Simulation summary

Task: estimate the GGA-PBEsol result for a neutral Pt vacancy (10-fold site) in Pt2Ge in P31m (27-atom cell, Ge-rich).
Answer: formation enthalpy -0.06 eV

Q: What does MACE-MPA-0 (machine-learned potential) give for a neutral Co vacancy in IrCo in R-3m (under -1.5% of biaxial strain in the (0001) plane ({111} on the underlying cubic axes), 32-atom cell, Ir-rich) (remark: not the ground state)?
A: The formation enthalpy is 1.73 eV.

Q: What does r2SCAN+D3(BJ) give for a neutral S vacancy (site 3 of 4) in NbW3S8 in Pmm2 (24-atom cell, from the pure elements)?
A: The formation enthalpy is 3.39 eV.

Task: estimate the GGA-PBEsol result for a neutral Zr vacancy in Hf3 N5 Zr2 in R-3m, rhombohedral (30 atoms per supercell, pure elements as reference) (remark: doubtful).
Answer: formation enthalpy 3.34 eV

Q: What does GGA-PBEsol give for a neutral Cs antisite on the Rb site in Ag1 Cs2 F6 Rb1 in Fm-3m, cubic (40 atoms per supercell, pure elements as reference)?
A: The formation enthalpy is 0.17 eV.

Task: estimate the LDA result for a neutral C vacancy in 3C-carborundum in F-43m, cubic (supercell of 54 atoms, under silicon-rich conditions).
Answer: formation enthalpy 3.81 eV

Q: What does LDA give for a neutral Cr vacancy (site 1 of 2) in B4 Cr3 Mo1 in Amm2, orthorhombic (24 atoms per supercell, pure elements as reference) (remark: doubtful: it includes the strain energy of another functional's geometry)?
A: The formation enthalpy is 2.67 eV.

Task: estimate the GGA-PBEsol result for a neutral O vacancy (site 6 of 6) in Hf1 O8 Zr3 in Pmm2, orthorhombic (24 atoms per supercell, pure elements as reference).
Answer: formation enthalpy 6.00 eV

Task: estimate the PBEsol+D3 result for a neutral O interstitial in Ge1 O4 Si1 in Cmmm, orthorhombic (biaxially strained by +2% in the (001) plane (tetragonal {001}), cell of 24 atoms, relative to the elemental phases) (remark: doubtful: it includes the strain energy of another functional's geometry).
Answer: formation enthalpy 3.27 eV

Q: What does PET-MAD-S 1.6 (machine-learned potential) give for a neutral N interstitial in zirconium(III) nitride in I4/mmm, tetragonal (Zr-rich chemical potentials, 32 atoms per supercell, biaxial ε_∥ = -0.75% in (001))?
A: The formation enthalpy is 7.21 eV.

Q: What does GGA-PBE give for a neutral Zr vacancy (next to 4 C and 2 N) in C1 N1 Zr2 in P4/mmm, tetragonal (32 atoms per supercell, pure elements as reference) (remark: doubtful: it includes the strain energy of another functional's geometry)?
A: The formation enthalpy is 6.42 eV.

Task: estimate the optB88-vdW result for a neutral Ta vacancy in O4 Ta1 W1 in P-42_1m, tetragonal (24 atoms per supercell, pure elements as reference) (remark: doubtful: it includes the strain energy of another functional's geometry).
Answer: formation enthalpy 3.24 eV

Task: estimate the revPBE+D3(BJ) result for a neutral Cd vacancy in Cd2 Mg1 O3 in P-3m1, trigonal (24 atoms per supercell, pure elements as reference) (remark: doubtful: it includes the strain energy of another functional's geometry).
Answer: formation enthalpy 5.04 eV

Task: estimate the r²SCAN result for a neutral O interstitial in Zr3Ag in Pm-3m (32-atom cell, Zr-rich).
Answer: formation enthalpy -5.78 eV

Task: estimate the PET-MAD-S 1.6 (machine-learned potential) result for a neutral In antisite on the Sc site in Al1 In1 N4 Sc2 in Pmmm, orthorhombic (32 atoms per supercell, pure elements as reference).
Answer: formation enthalpy 4.70 eV

Q: What does GGA-PBE give for a neutral N vacancy in Al1 B1 N2 in P-4m2, tetragonal (-1.2% biaxial (001) strain, 64-atom supercell, elemental reference states) (remark: doubtful: it includes the strain energy of another functional's geometry)?
A: The formation enthalpy is 3.84 eV.

Q: What does LAK give for a neutral Nb vacancy in As1 Nb1 Si1 in P4/nmm, tetragonal (24 atoms per supercell, pure elements as reference) (remark: doubtful: it includes the strain energy of another functional's geometry)?
A: The formation enthalpy is 3.93 eV.

Task: estimate the PET-OMat-S (machine-learned potential) result for a neutral Ge vacancy in α-germanium(II) telluride (supercell of 32 atoms, under germanium-rich conditions).
Answer: formation enthalpy 0.44 eV

Q: What does GGA-PBE give for a neutral Ge interstitial in phenacite-type trigermanium tetranitride (supercell of 42 atoms, under nitrogen-rich conditions) (remark: doubtful: it includes the strain energy of another functional's geometry)?
A: The formation enthalpy is 4.80 eV.

Task: estimate the LDA result for a neutral Ta vacancy (site 2 of 2) in O8 Sc1 Ta2 Y1 in P2, monoclinic (24 atoms per supercell, pure elements as reference).
Answer: formation enthalpy 18.46 eV

Q: What does GGA-PBEsol give for a neutral Mn antisite on the Au site in Au1 Mn1 in Pm-3m, cubic (supercell of 32 atoms, under manganese-rich conditions)?
A: The formation enthalpy is 1.28 eV.

Q: What does r2SCAN+D3(BJ)-ATM give for a neutral N vacancy in Nb2CN in Imm2 (32-atom cell, from the pure elements) (remark: doubtful: it includes the strain energy of another functional's geometry)?
A: The formation enthalpy is 3.74 eV.

Q: What does optB88-vdW give for a neutral Ag-on-Cu antisite in AgCu3O2 in R-3m (24-atom cell, from the pure elements) (remark: doubtful: it includes the strain energy of another functional's geometry)?
A: The formation enthalpy is 0.68 eV.

Q: What does PET-OMat-S (machine-learned potential) give for a neutral Ti antisite on the W site (site 2 of 4) in Ti1 W7 in P2/m, monoclinic (supercell of 32 atoms, under titanium-rich conditions)?
A: The formation enthalpy is 0.00 eV.